compound & case & functional & remark & result \\
\hline
free-standing ZrO$_{2}$ slab (parent phase: polar orthorhombic Pca21, orientation: (011), cation layers: 8) & polar axis c, with 1 × (OH⁻ added on the positive face and H⁺ added on the negative face) per 38 Å² cell & one-shot HSE06 on r²SCAN+rVV10 orbitals and geometries & not checked against measurements; rough, as the bare film leaves this phase & energy change from the bare film (per pair of charges put on the faces, taking up H2O, negative if favorable) -0.577 eV \\
freestanding HfO$_{2}$ thin film with (111) orientation and 5 cation layers derived from the R3 bulk structure & indexed on a 5.1 × 5.1 × 5.1 Å cell, 1×2 cell, with 1 × (O²⁻ added on the positive face and O²⁻ taken off on the negative face) per 88 Å² cell, faces named by its polarization as cut & r²SCAN on r²SCAN+rVV10 geometries & not checked against measurements; the film left that phase as it relaxed, and what it became depends on the search; rough, as the bare film leaves this phase & energy change from the bare film (per pair of charges put on the faces, negative if favorable) -0.905 eV \\
a free-standing (001) film of 6 cation layers cut from polar orthorhombic (Pca21) Hf0.5Zr0.5O2 & polar axis c, Hf and Zr in alternate planes, at -1.5% biaxial strain, with 1 × (OH⁻ added on the positive face and H⁺ added on the negative face) per 26 Å² cell & r²SCAN on r²SCAN+rVV10 geometries & not checked against measurements; rough, as the bare film leaves this phase & energy change from the bare film (per pair of charges put on the faces, taking up H2O, negative if favorable) -0.405 eV \\